First-principles data

PET-OMAD-S (machine-learned potential) predicts that chalcopyrite zinc silicon arsenide (space group I-42d, #122) has a shear modulus (VRH average) of 43.70 GPa, a VRH-averaged elastic modulus E of 108.8 GPa, a single-crystal elastic constant C11 of 111.1 GPa, a single-crystal elastic constant C12 of 50.94 GPa, a single-crystal elastic constant C13 of 52.00 GPa and a single-crystal elastic constant C33 of 108.5 GPa.
PET-MAD-S 1.6 (machine-learned potential) gives Cu4GaGe (space group Imma, #74) a shear modulus (VRH average) of 41.57 GPa, a VRH-averaged elastic modulus E of 111.6 GPa and a VRH Poisson's ratio of 0.342.